Computed values

Calculations on an additional molybdenum atom in the amorphous Y2Si2O7 matrix (total charge +2, sample mean over the set of cells) with r2SCAN (remark: a learned potential made the glass) yield a Bader atomic charge of Mo at the TS of the hop of 1.39 e, a total magnetic moment at the transition state of migration of 4 μ_B, a nearest-neighbour distance of Mo at the migration saddle point of 2.13 Å and an E_strain(TS) of the amorphous host, migration of 3.20 eV.
With r2SCAN with semicore states, we obtain for an O atom (bonded to 3 In at 2.05 to 2.15 Å) in amorphous In-Zn mixed oxide with a molar In-to-Zn ratio of 2:1 (defect-free, melt-quenched sample 6) (remark: such values missed their lab check; a learned potential made the glass) a ¹⁷O QCC (C_Q) of 3.17 MHz.